- a shorted capacitor of wurtzite AlN (0001) between B-ended TiB2(0001) electrodes, 8 cation planes thick, AlB2-type TiB2 strained to fit the film, abrupt single-domain model, at the interface that the polarization points away from: r2SCAN+rVV10 (remark: not checked against measurements) areal density of contacts between nitrogen in the film and boron in the electrode 12.0 per nm², shortest distance from a film nitrogen atom to an electrode boron atom 1.60 Å, interatomic distance averaged over N(film)···B(electrode) contacts 1.60 Å
- WZ Al$_{0.75}$Sc$_{0.25}$N(0001) between B-terminated ZrB$_2$(0001) plates with no voltage across them, 8 cation planes thick, ordered alloy with zigzag chains of the rarer cation, AlB2-type ZrB2 strained to fit the film, abrupt single-domain model, at the interface that the polarization points away from: r2SCAN+rVV10 (remark: not checked against measurements) areal density of contacts between nitrogen in the film and boron in the electrode 11.1 per nm², shortest distance from a film nitrogen atom to an electrode boron atom 1.57 Å, interatomic distance averaged over N(film)···B(electrode) contacts 1.59 Å, areal density of contacts between scandium in the film and boron in the electrode 16.7 per nm², shortest distance from a film scandium atom to an electrode boron atom 2.62 Å, interatomic distance averaged over Sc(film)···B(electrode) contacts 2.78 Å
- WZ Al$_{0.67}$Sc$_{0.33}$N(0001) between B-terminated TiB$_2$(0001) plates with no voltage across them, 8 cation planes thick, ordered alloy with zigzag chains of the rarer cation, AlB2-type TiB2 strained to fit the film, abrupt single-domain model, at the interface that the polarization points away from: r2SCAN+rVV10 (remark: not checked against measurements; the electrode is strained by up to 6.8%; an electrode reconstructed) areal density of contacts between nitrogen in the film and boron in the electrode 10.9 per nm², shortest distance from a film nitrogen atom to an electrode boron atom 1.49 Å, interatomic distance averaged over N(film)···B(electrode) contacts 1.54 Å, areal density of contacts between scandium in the film and boron in the electrode 14.5 per nm², shortest distance from a film scandium atom to an electrode boron atom 2.56 Å, interatomic distance averaged over Sc(film)···B(electrode) contacts 2.72 Å